We ran r²SCAN on a Si dangling bond (backed by one Ge, one O and one Si) with Sb in place of the Si near the interface of SiO2 on Si0.5Ge0.5(001) strained to Si (0.7 Å into the Si0.5Ge0.5 from interface 2) (remark: one site in one model; not checked against measurements) and found that its passivation reaction energy (negative if exothermic) exchanging atoms with rhombohedral Sb and Si (Fermi level at mid-gap of Si0.5Ge0.5) is 0.29 eV.